NbCo2Al in P4/mmm, no. 123, neutral Co-on-Nb antisite (Co_{Nb}), 32-atom cell, μi = μi(pure element) by r2SCAN (remark: doubtful: it includes the strain energy of another functional's geometry) => ΔEf 0.26 eV
MnP-type NiSi(001) slab, 8.4 Å thick layer by r2SCAN (remark: doubtful: it includes the strain energy of another functional's geometry) => surface energy 2.04 J/m²
4H-SnS2, Br dopant on a S site (Br_{S}) (site 1 of 2), site fraction 1/16 by PBEsol+D3(BJ) (remark: doubtful: it includes the strain energy of another functional's geometry) => energy of substitution -0.03 eV
GeSn3Si2N8 in C2, no. 5, neutral Si-on-Sn antisite (Si_{Sn}) (site 2 of 2), 28-atom cell, μi = μi(pure element) by LAK (remark: doubtful: it includes the strain energy of another functional's geometry) => ΔEf -3.37 eV